Calculated properties

Crystal & Symmetry & System & Functional & Remark & Result \\
\hline
a single Zr adatom on bare α-quartz SiO2(0001), closed by siloxane bridges & - & - & transition-state theory on r2SCAN+rVV10 & this method missed its lab check on barriers; the search for paths was incomplete; only a scale, as the barrier is under 3 kT & rate per path of hopping in the second easiest direction (400 °C) 2.1e+11 s⁻¹ \\
4H-SiC & P63mc & B on C's site next to B on Si's site, 4H polytype, charge 0, on the C site with 4 Si at 1.89 Å and the Si site with 4 C at 1.89 to 1.90 Å & DFT (r2SCAN) & such values missed their lab check & initial-state Si 2p binding-energy shift from the perfect crystal (mean over 2 atoms 3.8 Å from the defect's centre) 0.15 eV; initial-state C 1s binding-energy shift from the perfect crystal (mean over 2 atoms 4.0 Å from the defect's centre, the lower in value of 2 sorts there) 0.09 eV; initial-state C 1s binding-energy shift from the perfect crystal (one atom 4.0 Å from the defect's centre, the higher in value of 2 sorts there) 0.17 eV \\
the aqueous cleavage of the Si-O bond of Si(CF3)(OH)2-OSiH3 (a cluster model of a low-k film or a silane's monolayer) by HF with H3O⁺ & - & 3 further explicit waters, etchant at 1 mol/L, its parts already together, associative path & PBE0-D3(BJ)/SMD//B3LYP-D4 & this method missed its lab check; the change with temperature is unreliable & log10 of the Eyring rate per bond in s⁻¹ (80 °C, 1 mol/L of preassociated etchant) 4.7 \\
bare hexagonal La2O3(0001) & - & surface O atom (bonded to 4 La; 0.9 Å below the adsorbate-free surface's top heavy atom) beside reacted HCl (split into Cl (on La) and H (on O)), coverage 0.83 per nm² & r2SCAN on r2SCAN+rVV10 geometries & other products may be lower & Bader charge of O (ground state) -1.36 e \\
P3̅m1 HfS$_2$ with As at 3.1×10²⁰ cm⁻³ on 1.04% of S sites & - & bulk layered material, ordered neutral dopants, lattice constants fixed at pristine r2SCAN+rVV10 values, SOC neglected & r2SCAN on r2SCAN+rVV10 geometries & not checked against measurements; the valence band edge is ill-defined & calculated mean energy of the lowest minority-spin As p level in the gap (above the valence band edge) 0.090 eV; calculated bottom of the lowest minority-spin As p level in the gap (above the valence band edge) 0.00 eV; calculated top of the lowest minority-spin As p level in the gap (above the valence band edge) 0.14 eV; filling of the lowest minority-spin As p level in the gap 100 %; share on As of the lowest minority-spin As p level in the gap 27 % \\
amorphous In-Ga oxide (In:Ga = 1:5) & - & Ga atom (bonded to 5 O; 3.54 Å from the defect) at an O vacancy (charge +2; the missing O was bonded to 1 In and 2 Ga; nearest metals Ga at 2.1 Å, In at 2.3 Å, Ga at 3.1 Å, Ga at 3.5 Å and In at 3.6 Å) & LAK on r2SCAN geometries & such values missed their lab check; a learned potential made the glass & quadrupole coupling C_Q of ⁷¹Ga 18.0 MHz \\
H-passivated Si(100)-2×1 surface made up of H–Si–Si–H dimers & - & band of the N-C stretch of CH2 bonded to C and N (mixed with the C-C stretch of CH3 bonded to C; the lower in wavenumber of 2 such; one mode per cell) at the reacting site after the step Si-H* + Hf(NEtMe)4 → Si-Hf(NEtMe)3* + HNEtMe, cell covering 1.2 square nanometres & DFT (PBEsol) & the product may have lower forms & mean length of the stretching bonds 1.452 Å \\
rhombohedral Bi2Se3 & R-3m & B on Se's site, on the 3a site with 6 Bi neighbours at a mean 3.07 Å, with the pure elements as reservoirs & rev-vdW-DF2 with HSE06 band edges & not checked against measurements & formation energy with Fermi level in mid gap 3.02 eV; most stable charge with Fermi level in mid gap 3 e \\
amorphous Ga-Zn-O with Ga:Zn = 1:1 & - & Zn atom (bonded to 4 O; 2.45 Å from the defect) at interstitial H (charge -1; as a hydroxyl; nearest metals Zn at 2.4 Å, Ga at 2.4 Å, Zn at 2.4 Å, Zn at 2.6 Å and Ga at 3.2 Å) & DFT (r2SCAN) & such values missed their lab check; a learned potential made the glass; metals trap two of the electrons; includes a lasting rearrangement of the glass & quadrupole coupling C_Q of ⁶⁷Zn -22.4 MHz; field-gradient asymmetry η 0.70 \\
amorphous 5:1:3 indium-gallium-zinc oxide & - & O atom (bonded to 1 In and 2 Ga; 3.13 Å from the defect) at interstitial H (charge +1; as a hydroxyl; nearest metals In at 2.5 Å, Ga at 2.5 Å, Zn at 2.9 Å, In at 2.9 Å and In at 3.1 Å) & LAK on r2SCAN geometries & such values missed their lab check; a learned potential made the glass; includes a lasting rearrangement of the glass & quadrupole coupling C_Q of ¹⁷O 4.89 MHz \\
gaseous W(CO)3(N2) & - & name: tricarbonyl(dinitrogen)tungsten & binary-encounter-Bethe (BEB) theory on G0W0 levels//ωB97X-D3(BJ) & not checked against measurements & total electron-impact ionization cross section at 50 eV 17.7 Å²; total electron-impact ionization cross section at 70 eV 19.0 Å²; total electron-impact ionization cross section at 100 eV 18.9 Å²; total electron-impact ionization cross section at 200 eV 15.6 Å²; total electron-impact ionization cross section at 500 eV 9.48 Å²; total electron-impact ionization cross section at 1000 eV 5.83 Å² \\
zinc-blende BP & F-43m & interstitial N, charge -1, no free-carrier scattering, 1e20 defects/cm³ & PBEsol (partly with r2SCAN force constants) + T-matrix and Boltzmann transport & the same calculation in r2SCAN missed its lab check on dopants that give free carriers; may not be converged in the phonon mesh; from a small supercell, whose images affect the defect strongly; rough, as an atom is too loosely held to be harmonic & lattice thermal conductivity at 200 K 421 W/(m K); lattice thermal conductivity at 400 K 194 W/(m K); lattice thermal conductivity at 600 K 133 W/(m K) \\
thermal ALD ZrAl$_3$ on an Al-terminated ZrAl3-type (D0_23, tI16) ZrAl$_3$ (110) substrate, with a ZrBr$_4$ dose followed by an Al(CH$_3$)$_3$ dose & - & doses: 10 Pa for 2 s then 100 Pa for 10 s, with 5 s purges & a mean-field microkinetic model on r2SCAN+rVV10//rev-vdW-DF2 (worse than guessing on published processes) & this model missed its lab check; saturation is unsure, as dense layers rebuild the surface; no growth of ZrAl3, with solid C favoured; that may be false, as this functional puts deposition too far uphill & net Al growth per cycle (200 °C) 0.017 atoms/nm²; net Zr growth per cycle (200 °C) 0.00 atoms/nm² \\
HfZrO4 & Pc & Al on Hf's site next to Ga on Hf's site, polar orthorhombic phase, Hf and Zr in alternate (001) planes, charge -1, spin 1/2, about C1 symmetry, nucleus: Zr with 7 O at 2.02 to 2.31 Å, 2.22 Å from the atom with the most spin & DD-PBE0 on HSE06 geometries & this charge is never the stable one; the sign means little, as η is near 1 & quadrupole coupling eQVzz/h of ⁹¹Zr -33.5 MHz \\
Hf$_2$Si$_2$O$_5$N$_2$ with an amorphous structure & - & reaction Hf-O + H2 → Hf-H + H-O of one molecule with one Hf-O bond, one representative bond, d(Hf–O) = 2.33 Å, attacked Hf bound to 5 O + 2 N, leaving O to 1 Si + 2 Hf, angles to the bond at O = 87°, 108° & transition-state theory on r2SCAN+rVV10 & not checked against measurements; a learned potential made the glass; may be several orders of magnitude too high; the search is unsure in glasses with a metal; includes the molecule's move from another atom, where it may react more easily; the attacked bond doesn't fully break; no tunnelling or back reaction & log10 of the rate constant in s⁻¹ (once the molecule is beside the bond, 25 °C) -9.4 \\
cubic Al$_8$SbAs$_7$ & F$\bar{4}$3m & Ba-on-Al substitution, ordered alloy, 16e site, CN = 4 (As), mean bond 2.48 Å & DD-RSH-CAM & a charge may not be stable; this method missed its lab check & transition level above valence band (+1/0) 0.26 eV; transition level below conduction band (+1/0) 1.52 eV; transition level above valence band (0/-1) 0.80 eV; transition level below conduction band (0/-1) 0.98 eV \\
aluminium nitride & - & Ga–Ca complex (Ga$_{\mathrm{Al}}$–Ca$_{\mathrm{Al}}$), charge +1, spin 1, about C1 symmetry, nucleus: Al with 4 N at 1.85 to 1.91 Å, 3.93 Å from the atom with the most spin & DD-PBE0 on HSE06 geometries & the isotropic part lacks core polarization & isotropic ²⁷Al hyperfine coupling a -13.9 MHz; axial ²⁷Al hyperfine coupling b (A∥ = a + 2b) 0.41 MHz \\
CH$_3$CH(CH$_3$)OH(ads) → CH$_3$CH(CH$_3$)O(ads) + H(ads) on chd-precovered (1.9 nm⁻²) Ru(0001) & - & 1.59 nm² cell, chd: 1,3-cyclohexadiene & harmonic transition-state theory on optB88-vdW//rev-vdW-DF2 & the same calculation in rev-vdW-DF2 missed its lab check on clean surfaces' barriers; may be too fast, as any rise to the separated fragments isn't counted & log10 of the forward rate constant in s⁻¹ (200 °C) 8.6; log10 of the forward rate constant in s⁻¹ (300 °C) 9.3; log10 of the forward rate constant in s⁻¹ (400 °C) 9.8 \\
stibnite (diantimony trisulfide) & - & interstitial P, optimal growth conditions for doping, P at 0 eV on a chemical-potential scale where the pure element is 0 & r2SCAN+rVV10 with HSE06 band edges & a lower state may be missing; an unsure finite-size correction; not checked against measurements & formation energy with Fermi level at valence band top (charge +5) -2.89 eV \\
initially bare rutile SnO2(110), after replacing 3.1 O per nm² by S & - & reaction O(surface) + H2S(g) → S(surface) + H2O(g), simulation cell with a 1.29 nm² cross-section parallel to the surface & RPA@PBEsol//r2SCAN+rVV10 & not checked against measurements; sensitive to the slab's thickness & mean reaction energy (from zero up to this coverage) -0.52 eV \\
bond-breaking step that turns adsorbed HfI$_2$ into adsorbed HfI plus iodine adatom on Hf/N-terminated HfN(100) & - & - & rev-vdW-DF2 & this method puts whole depositions too far uphill & reaction energy (each species adsorbed separately) 0.73 eV \\
θ-aluminum(III) oxide & - & Mg-on-Al substitution, 6-coordinate Al site, mean Al–O bond length 1.93 Å, spin-only moments 1 μB (charge 0) and 0 μB (charge -1) & r2SCAN + one-dimensional multiphonon theory with HSE06 coupling & depends on the cell's size; from an extrapolated curve; near or past the s-wave limit, so it only shows fast capture; such values missed their lab check badly, and real capture can be far faster & direct multiphonon capture cross-section at 300 K (hole capture at charge -1) 6.6e-13 cm² \\
Mo_Ir at the Σ5 (310)[001] STGB of CsCl-type IrAl & - & one solute per 0.85 nm² of GB, occupying the Ir site that is most compressed & DFT (r2SCAN) & not checked against measurements & segregation energy from a substitutional site in bulk IrAl (negative if bound) 0.88 eV \\
α-quartz germanium(IV) oxide & P3$_1$21 & Ge vacancy, total magnetic moment 0 μB for q = 0 and 1 μB for q = -1, metastable configuration at q = 0 & HISS & a lower electronic state was found; it has rearranged away from the named sites; one charge is never the lowest (negative U); from an extrapolated curve; such values missed their lab check & relaxation energy (charge -1, from the geometry of charge 0) 5.43 eV \\
Ni_Al at the Σ5 (310)[001] STGB in L1₂ Al$_3$Sc & - & one solute per 1.06 nm² of boundary area & DFT (r2SCAN) & not checked against measurements & segregation energy from a substitutional site in bulk Al3Sc (negative if bound) (most stable site) -1.19 eV \\
zircon (ZrSiO$_4$) & - & Ce-on-Zr substitution, using elemental reference phases for the atomic chemical potentials & hybrid DFT (HSE06) & a hybrid suits this metal reservoir poorly; not checked against measurements & formation energy with Fermi level in mid gap 0.28 eV; most stable charge with Fermi level in mid gap 0.00 e; formation energy with Fermi level at valence band top (charge 0) 0.28 eV; formation energy with Fermi level at valence band top (charge -1) 3.90 eV \\
cubic iridium & Fm$\bar{3}$m & Nb randomly substituted for Ir, concentration of 12.0 per 100 host sites, no thermal vibrations, isotropic average & PBEsol + Kubo-Greenwood & spin-orbit coupling, which is left out, would probably raise it & residual resistivity 33.7 μΩ cm; residual resistivity per defect concentration 2.8 μΩ cm per % of sites \\
amorphous 4:1:1 indium-gallium-zinc oxide & - & Zn atom (bonded to 4 O; to 5 O without the defect; 3.96 Å from the defect) at an O vacancy (charge +2; the missing O was bonded to 2 In and 1 Ga; nearest metals In at 2.0 Å, Ga at 2.1 Å, In at 2.7 Å, Zn at 3.1 Å and Ga at 3.1 Å) & DFT (r2SCAN) & not checked against measurements; a learned potential made the glass; without the cell's charged background, about 0.2 eV higher per unit of positive charge; with the core hole its sign may differ & initial-state Zn 1s binding-energy shift (relative to its element's mean in the defect-free film) 0.03 eV; initial-state Zn 1s binding-energy shift (relative to the same atom without the defect) 0.13 eV \\
reaction Ru(chd)(CO)3* → Ru(cyclo[CH2CHCHCHCHCH])(CO)3* + H* on Al-terminated RuAl(100) precovered with 4.3 C2H5 per nm² & - & 1.61 nm² cell, chd: 1,3-cyclohexadiene & rev-vdW-DF2 & this method missed its lab check on clean surfaces' barriers; the barrier may be too high, as the path starts above the reactants' lowest state; no saddle was found on the path & energy of the proposed path's top above the adsorbed reactant 2.13 eV; energy of the proposed path's top relative to the gas-phase reactant 1.47 eV \\
Zr monomer at a close-packed step on W(110) & - & - & r2SCAN+rVV10 & this method missed its lab check on metal adatoms; the slab's magnetism may be an artefact & adsorption energy at the step's foot, from the free atom (negative if bound) -7.207 eV \\
Zn at the Σ3 symmetric tilt boundary with (112) boundary plane and [1$\bar{1}$0] tilt axis in fcc Rh & - & Rh substitutional site, 1.4 Å off the boundary plane, 1 solute/0.71 nm² & DFT (r2SCAN) & this method missed its lab check & segregation energy from a substitutional site in bulk Rh (negative if bound) -0.11 eV \\
O vacancy near the interface of HfO2/SiO2 on Si(001) (model 2) & - & 3.1 Å into the amorphous HfO2 from interface 3, the second interface of SiO2 with HfO2, at a site bonded to 3 Hf, Fermi level at the VBM of Si, against O2 molecules & HISS & one site in one model; not checked against measurements & formation energy (charge 0) 6.28 eV \\